Simulation summary

When RhCu (space group P-6m2) (+1% biaxial strain in the (0001) plane) is calculated with GGA-PBEsol, the lattice constant a is 2.650 Å, the lattice constant c is 4.229 Å, the density is 10.74 g/cm³, the mean distance to the nearest neighbour is 2.610 Å, the shortest distance from Rh to its first shell of neighbours is 2.610 Å and the longest distance from Rh to its first shell of neighbours is 2.650 Å.
We ran r2SCAN+rVV10 on monoclinic Al₂B₄N₅Sb (space group Cm, monoclinic) (remark: doubtful: the cells may differ in a second way, such as a distortion that only some of them made, so their differences needn't come from the stated change) and found that its density is 4.062 g/cm³, its mean distance to the nearest neighbour is 1.623 Å, its lattice constant a is 12.11 Å, its lattice constant b is 2.695 Å, its lattice constant c is 8.635 Å and its β of the conventional cell is 123.0 °.
When hexagonal LiAuS (space group P6₃/mmc, hexagonal) is calculated with BLYP, the lowest optical phonon at the zone centre (negative if imaginary) is -135.7 cm⁻¹.
We ran GGA-PBEsol on orthorhombic InAlPAs (space group Pmm2, orthorhombic) and found that its theoretical smallest direct gap is 0.750 eV.
We ran GGA-PBEsol on tetragonal TaNbCo₆ (space group P4/mmm, tetragonal) ((001) plane strained biaxially by -1.6%) and found that its strain normal to the (001) plane is 1.518 %.
When trigonal Cs₄BiNbCl₁₂ (space group P-3m1, trigonal) is calculated with r²SCAN, the theoretical smallest direct gap is 1.055 eV.
We ran LDA (VWN) on alpha-cobalt(II) iodide (remark: not the ground state) and found that its density of states within about 0.2 eV of the Fermi level is 2.200 states/eV per atom, its mean Fermi velocity is 0.789 10⁵ m/s, its spin polarisation near the Fermi level is -62.61 % and its largest spin moment on one atom is 2.208 μB.
We ran BLYP on orthorhombic MgInAlO₄ (space group Imma, orthorhombic) (uniaxial strain ε = +2% along [001]) and found that its volume is 12.1 Å³ per atom.
When tetragonal Mn₆Ga₂CN (space group P4/mmm, tetragonal) (uniaxial strain ε = -0.75% along [001]) is calculated with GGA-PBE, the density of states within about 0.2 eV of the Fermi level is 0.747 states/eV per atom, the spin polarisation near the Fermi level is -36.74 %, the largest spin moment on one atom is 1.324 μB, the energy relative to the unstrained cell is 0.750 meV/atom and the uniaxial stress, positive in tension is -3.163 GPa.
When tetragonal NbVCSi (space group P4/mmm, tetragonal) (lattice parameters set to NbTaCSi values) is calculated with GGA-PBE, the density of states within about 0.2 eV of the Fermi level is 0.727 states/eV per atom and the mean Fermi velocity is 3.998 10⁵ m/s.
When cubic Mg₃PH₃ (space group Pm-3m, cubic) is calculated with GGA-PBEsol (remark: without LO-TO splitting), the top optical phonon is 620 cm⁻¹.
When orthorhombic RbPtNiF₅ (space group Imma, orthorhombic) is calculated with PBE+U, the largest spin moment on one atom is 1.830 μB.
When CdZn5O6 (space group Cm) (-1.5% biaxial strain in the (010) plane) is calculated with CHGNet 0.3.0+D3(BJ) (machine-learned potential), the volume is 12.7 Å³ per atom.
When hexagonal InAlN₂ (space group P-6m2, hexagonal) is calculated with DFT-LDA, the volume is 12.4 Å³ per atom.
We ran DFT-LDA on a two-dimensional crystal of GeSSe (in-plane uniaxial ε = +2.4%, ⊥ shortest lattice translation) and found that its lowest optical phonon at the zone centre (negative if imaginary) is 125.7 cm⁻¹.
When trigonal Zr₂GaS₃ (space group P-3m1, trigonal) (at a pressure of 0.5 GPa) is calculated with r2SCAN+rVV10, the theoretical band gap is 0.00 eV.